1. Ir4PtNi2Al (R-3m): DFT (PBEsol) density 17.33 g cm⁻³, mean nearest-neighbour (NN) spacing 2.513 Å, lattice parameter a 4.212 Å, cell parameter along the c axis 20.74 Å, mean Ir-site bond distance (CN = 14) 2.758 Å
2. ordered Ba0.5Sr0.5ZrO3 (Pmm2): DFT (PBE) density 5.612 g cm⁻³, mean nearest-neighbour (NN) spacing 2.242 Å, lattice parameter a 4.204 Å, b-axis length 8.405 Å, cell parameter along the c axis 4.215 Å, mean Sr-site bond distance (CN = 4) 2.791 Å
3. HfSe2 (P42/nmc): DFT (LDA) density 8.312 g cm⁻³, mean nearest-neighbour (NN) spacing 2.629 Å, lattice parameter a 4.519 Å, cell parameter along the c axis 6.583 Å, mean Se-site bond distance (CN = 10) 3.081 Å [lab value: HfSe2 (P-3m1): density = 7.46 g/cm³]
4. SnSrTi2O6 (Fm-3m): DFT (PBEsol) density 5.576 g cm⁻³, mean nearest-neighbour (NN) spacing 2.111 Å, lattice parameter a 7.798 Å, mean Sn-site bond distance (CN = 12) 2.757 Å
5. Ti2N (R-3m): DFT (r2SCAN) density 4.857 g cm⁻³, mean nearest-neighbour (NN) spacing 2.075 Å, lattice parameter a 3.013 Å, cell parameter along the c axis 14.32 Å, mean Ti-site bond distance (CN = 3) 2.075 Å [lab value: Ti2N (P42/mnm): density = 4.91 g/cm³ (X-ray density)]
6. ordered Ga0.5Al0.5P0.5Sb0.5 (P3m1): DFT (PBE) density 4.096 g cm⁻³, mean nearest-neighbour (NN) spacing 2.485 Å, lattice parameter a 4.139 Å, cell parameter along the c axis 13.63 Å, mean P-site bond distance (CN = 4) 2.466 Å
7. NiCoIn (P3m1): DFT (PBEsol) density 9.595 g cm⁻³, mean nearest-neighbour (NN) spacing 2.520 Å, lattice parameter a 4.184 Å, cell parameter along the c axis 5.307 Å, mean Co-site bond distance (CN = 14) 2.749 Å
8. CaScGa8 (C2/m): DFT (PBEsol) density 5.579 g cm⁻³, mean nearest-neighbour (NN) spacing 2.614 Å, lattice parameter a 11.43 Å, b-axis length 4.529 Å, cell parameter along the c axis 7.921 Å, conventional-cell β 111.0 °